Simulation summary

formula & symmetry & theory & result \\
\hline
Na$_2$NiScO$_4$ & P$\bar{1}$ & r2SCAN & computed minimum direct band gap 1.02 eV \\
OsTe2Cl12 & P-1 & HSE06 & computed minimum direct band gap 1.38 eV \\
Be$_2$SiC$_2$ & P6$_3$mc & r2SCANh & computed minimum direct band gap 4.91 eV; ρ 2.79 g/cm3; energy above the lowest-energy combination of other phases 124 meV per atom \\
ordered Ba$_{0.4}$Ca$_{0.6}$O & P2$_1$/m & r2SCAN & computed minimum direct band gap 2.97 eV \\
AcMgAgSb$_2$ & P3m1 & HSE06 & computed minimum direct band gap 1.65 eV \\
Cu$_2$HfO$_5$ & Imm2 & r2SCAN & computed minimum direct band gap 0.61 eV \\
Rb$_2$CuFeCl$_6$ & Fm$\bar{3}$m & r2SCAN+U+rVV10 & computed minimum direct band gap 0.60 eV \\
Y2Mn2O5 & Pnma & r2SCAN+U & computed minimum direct band gap 2.19 eV \\